| Compound | Symmetry | Functional | Electron-phonon coupling constant λ including spin-orbit coupling |
|---|---|---|---|
| cubic Nb₆InSb | Pm3̄ | linear response in PBEsol, with spin-orbit coupling | 1.17 |
| rhombohedral Hf₄TaMo₇ | R3̄m | linear response in PBEsol, with spin-orbit coupling | 0.27 |